DFT results

the gas-phase reaction Ir(EtCp)(chd) → Ir(EtCp) + chd (chd: 1,3-cyclohexadiene) was studied in a collision-limit estimate on CCSD(T)//PBE0-D3(BJ) with Lindemann falloff (remark: not checked against measurements; the products need a change of spin), where its log10 of the upper-bound rate coefficient in s⁻¹ (300 °C, 100 Pa N₂ buffer gas) equals -21.1.
the gas-phase reaction SiBr2(CH3)2 → SiBr2CH3 + CH3 was studied in a collision-limit estimate on ωB97M(2)//PBE0-D3(BJ) with Lindemann falloff (remark: not checked against measurements), where its log10 of the upper-bound rate coefficient in s⁻¹ (300 °C, 100 Pa N₂ buffer gas) equals -16.6.
the gas-phase reaction Al(CH3CH(CH3)O)Cl2 → Al(CH3CHO)Cl2 + CH3 was studied in a collision-limit estimate on ωB97M(2)//PBE0-D3(BJ) with Lindemann falloff (remark: not checked against measurements), where its log10 of the upper-bound rate coefficient in s⁻¹ (300 °C, 100 Pa N₂ buffer gas) equals -14.4.
Within a collision-limit estimate on ωB97M-V//PBE0-D3(BJ) with Lindemann falloff, the gas-phase reaction Ir(C2H4)2Cp → Ir(C2H4)Cp + C2H4 (remark: not checked against measurements) is found to have a log10 of the upper-bound rate coefficient in s⁻¹ (300 °C, 100 Pa N₂ buffer gas) of 0.3.
Within a collision-limit estimate on ωB97M(2)//PBE0-D3(BJ) with Lindemann falloff, the gas-phase reaction Al(iPr-amd)(CH3)2 → Al(iPr-amd)(CH3) + CH3 (iPr-amd: N,N'-diisopropylacetamidinate) (remark: not checked against measurements) is found to have a log10 of the upper-bound rate coefficient in s⁻¹ (300 °C, 100 Pa N₂ buffer gas) of -15.1.
the gas-phase reaction CH3CH(CH3)NH2 → CH3CHNH2 + CH3 was studied in a collision-limit estimate on CCSD(T)//PBE0-D3(BJ) with Lindemann falloff (remark: not checked against measurements), where its log10 of the upper-bound rate coefficient in s⁻¹ (300 °C, 100 Pa N₂ buffer gas) equals -12.0.
Within a collision-limit estimate on ωB97M(2)//PBE0-D3(BJ) with Lindemann falloff, the gas-phase reaction C6H6 → cyclo[CCHCHCHCHCH] + H (remark: not checked against measurements) is found to have a log10 of the upper-bound rate coefficient in s⁻¹ (300 °C, 100 Pa N₂ buffer gas) of -25.6.
Within transition-state theory on CCSD(T)//PBE0-D3(BJ) with Lindemann falloff, the gas-phase reaction Ni(tmeda)Cl2 → Ni(CH3N(CH2)CH2CH2N(CH3)CH3)Cl + HCl (tmeda: tetramethylethylenediamine) (remark: the same calculation in ωB97M-V missed its lab check on main-group rates; the saddle lies below the separated products; the program warned about an electronic state; a ground state's spin is unsure; a bond opens before this saddle, over an unknown barrier) is found to have a log10 of the upper-bound rate coefficient in s⁻¹ (300 °C, 100 Pa N₂ buffer gas) of -6.6.